Simulation summary

When CsK2FeH6 in I4/mmm is calculated with r²SCAN, the electron density of states mass is 4.5 m_e, the effective density of conduction states at 300 K is 2.4e+20 per cm³, the distance to the next conduction band of its spin is 0.20 eV, the hole density of states mass is 38 m_e, the effective density of valence states at 300 K is 5.8e+21 per cm³ and the distance to the next valence band of its spin is 0.00 eV.
When Zr2CS in R3m is calculated with r²SCAN, the field gradient Vzz (C) is 0.34 ×10²¹ V/m², the field gradient's asymmetry (C) is 0.00, the field gradient Vzz (S) is 2.03 ×10²¹ V/m², the field gradient's asymmetry (S) is 0.00, the quadrupole coupling size (S) is 3.41 MHz and the highest NQR line (S) is 1.70 MHz.
When Ta₆Cr₅Fe in Immm is calculated with r²SCAN, the electrons per atom (filled shells, Ta 5d) is 4.0, the band centre from the Fermi level (filled shells, Ta 5d) is -2.32 eV, the electrons per atom (filled shells, Cr 3d) is 5.2, the band centre from the Fermi level (filled shells, Cr 3d) is -1.59 eV, the electrons per atom (filled shells, Fe 3d) is 6.9 and the band centre from the Fermi level (filled shells, Fe 3d) is -1.95 eV.
When C₁₀H₂₀I₂N₂O₂Si₂ in P2₁/c is calculated with r²SCAN+rVV10, the volume is 10.9 Å³ per atom.
When RbAlSe2 in Fddd is calculated with r²SCAN+rVV10, the distance to the next valence band is 0.00 eV.
When UNpFeIr in F-43m is calculated with r²SCAN, the states at the Fermi level is 0.49 per eV per atom.
We ran HSE06 on ZnFeGeO₄ in P4₁22 and found that its calculated band gap is 2.04 eV.
We ran r²SCAN on alpha-Ta5Si3 in I4/mcm and found that its interband ε2 (0.5 eV) is 71, its interband ε2 (0.75 eV) is 49, its interband ε2 (1 eV) is 41, its interband ε2 (1.25 eV) is 30, its interband ε2 (1.5 eV) is 25 and its interband ε2 (2 eV) is 24.